DFT results

Q: What does AM05 give for rhombohedral HfSi4CGe4 [No. 160]?
A: The calculated electronic band gap is 0.00 eV.

Task: estimate the DFT-PBEsol result for monoclinic Sn2Si3 [No. 12].
Answer: calculated electronic band gap 0.16 eV

Task: estimate the HSE06@PBE result for monoclinic GaAl3AsSb3 [No. 8].
Answer: calculated electronic band gap 1.03 eV

Q: What does DFT (LDA) give for trigonal Sc2Ge2Te5 [No. 164]?
A: The calculated electronic band gap is 0.63 eV.

Task: estimate the DFT-PBE result for monoclinic Zn4Se2STe [No. 6] (+1.5% biaxial strain in the (010) plane, other dimensions held).
Answer: calculated electronic band gap 0.68 eV

Task: estimate the r2SCAN+rVV10 result for GaInBN3 [P3m1].
Answer: calculated electronic band gap 0.00 eV

Task: estimate the DFT-r2SCAN result for hexagonal In2GaAlS6 [No. 187].
Answer: calculated electronic band gap 0.85 eV

Q: What does HSE06@PBE give for orthorhombic InGa2P3 [No. 44] (at 4 GPa)?
A: The calculated electronic band gap is 2.10 eV.